{"formula": "CaCeEuYBi2Au2O12", "sg": "P1", "xc": "PBEsol", "calculated band gap [eV]": 0.00}
{"formula": "PtVSbS6", "sg": "P2/m", "xc": "HSE06+D3", "ΔHf [eV per atom]": -0.59}
{"formula": "NiSr₄O₅", "sg": "Pmmm, no. 47", "xc": "r²SCAN+U", "net magnetization [μ_B/atom]": 0.00}
{"formula": "Ta₂HfO₇", "sg": "C2/c, no. 15", "xc": "r²SCAN+rVV10", "calculated band gap [eV]": 3.88}
{"formula": "TiGe₂N₄", "sg": "P-3m1, no. 164", "xc": "r2SCAN", "D_calc [g cm⁻³]": 5.16, "crystal binding energy relative to isolated atoms [eV per atom]": 5.14}
{"formula": "IrCoMnSi", "sg": "F-43m, no. 216", "case": "(111) surface plane", "xc": "r2SCAN", "surface energy [J/m²]": 2.28}
{"formula": "body-centered cubic Ag₃PO₄", "xc": "r²SCAN+rVV10", "net magnetization [μ_B/atom]": 0.00}
{"formula": "Ag₂CaF₈", "sg": "P4/mcc, no. 124", "case": "(112) surface plane", "xc": "r2SCAN", "surface energy [J/m²]": 0.36}